Formula, System, Theory, Remark, Result
amorphous Ga-Zn mixed oxide with a molar Ga-to-Zn ratio of 2:1, "Ga atom (bonded to 4 O at 1.79 to 1.92 Å) (the higher in coupling of 2 such), pristine, quenched model 7", r2SCAN with semicore states, "such values missed their lab check; a learned potential made the glass; the sign means little, as η is near 1", quadrupole interaction constant C_Q of the ⁷¹Ga nucleus -22.5 MHz
amorphous form of Ga2O3, "Ga atom (bonded to 4 O; to 5 O without the defect; 2.43 Å from the defect) at an O vacancy holding one H (charge +1; as H on metal; the missing O was bonded to 3 Ga; nearest metals Ga at 1.9 Å, Ga at 2.0 Å, Ga at 2.4 Å, Ga at 2.8 Å and Ga at 3.6 Å)", r2SCAN meta-GGA, such values missed their lab check; a learned potential made the glass, quadrupole interaction constant C_Q of the ⁷¹Ga nucleus 15.3 MHz; EFG asymmetry parameter η 0.22